BaMgZn$_{2}$ (space group R$\bar{3}$m), silver-for-magnesium substitution (AgMg), 12.5% Ag by r2SCAN → density of states N(E) averaged over approximately E$_{F}$ ± 0.4 eV 0.656 states/eV per atom
Rb$_{2}$OsF$_{6}$ (space group Fm$\bar{3}$m), (111) slab, 14.9 Å film by PBEsol → density of states N(E) averaged over approximately E$_{F}$ ± 0.2 eV 0.886 states/eV per atom, spin polarization P close to the Fermi level -100 %, largest atomic spin magnetic moment 1.144 Bohr magnetons
CsNaPb2Br6 (space group R3), neutral Li interstitial, 30-atom cell, from the pure elements by HSE06 (remark: doubtful: it includes the strain energy of another functional's geometry) → ΔE$_{f}$ -0.48 eV
Nb$_{5}$Cu (space group P4/mmm), (110) slab, 4.7 Å film by r2SCAN → density of states N(E) averaged over approximately E$_{F}$ ± 0.2 eV 1.229 states/eV per atom
Ca2Pd3Si (space group R-3m), neutral Ca vacancy, 24-atom cell by r2SCAN → density of states N(E) averaged over approximately E$_{F}$ ± 0.4 eV 0.306 states/eV per atom
Sr$_{5}$Au$_{4}$Ge (space group P4/mmm), (110) slab, 10.6 Å film by PBEsol → E$_{vac}$ − E$_{F}$ 2.69 eV
Sr$_{2}$ZnO$_{2}$I$_{2}$ (space group I4/mmm), sheet, 1 layer by rVV10 → harmonic mean of the directional hole effective masses 0.507 m₀
Ca$_{2}$Ti$_{2}$SnO$_{8}$ (space group C2/m), (110) slab, 15.8 Å film by PBEsol → surface energy 0.89 J m⁻²
GaAl$_{4}$N$_{5}$ (space group I4/m), (110) slab, 4.6 Å film by HSE06 → mean nearest-neighbour (NN) spacing 1.899 Å, film thickness t from the outermost nuclear positions 3.736 Å, shortest interatomic distance 1.831 Å
Sc3SiSe (space group P21/m) by PET-MAD-S 1.6 (machine-learned potential) → volume per atom 21.9 Å^3/atom
NaLa2NbO6 (space group R3), neutral Na-on-La antisite (site 1 of 2), 30-atom cell by HSE06 → calculated largest E$_{g}$ near the Fermi energy 2.362 eV, calculated energy gap between occupied and unoccupied states 2.305 eV, total spin moment m$_{s}$ of the cell 2 Bohr magnetons, largest atomic spin magnetic moment 0.679 Bohr magnetons
Ge$_{3}$Si$_{2}$C (space group P3m1), gallium-for-silicon substitution (GaSi) (site 1 of 2), 1 in 18 by LDA (remark: doubtful: it includes the strain energy of another functional's geometry) → substitutional energy 0.15 eV
Sn$_{2}$Ge$_{3}$SeTe$_{4}$ (space group Cm), neutral tellurium-site vacancy (VTe) (site 1 of 4), 30-atom cell, from the pure elements by rev-vdW-DF2 (remark: doubtful: it includes the strain energy of another functional's geometry) → ΔE$_{f}$ 2.40 eV
TiCoNi$_{2}$Si$_{2}$ (space group P2$_{1}$/m), (100) slab, 11.4 Å film by HSE06 → density of states N(E) averaged over approximately E$_{F}$ ± 0.2 eV 0.486 states/eV per atom
Au$_{2}$Ag$_{7}$Ga$_{2}$ (space group C2/m), (010) slab, 4.0 Å film by HSE06 → calculated bandgap energy 0.00 eV
β-tellurium(VI) oxide, lithium-for-tellurium substitution (LiTe), 1 in 8 by SCAN → total spin moment m$_{s}$ of the cell 5 Bohr magnetons, largest atomic spin magnetic moment 0.628 Bohr magnetons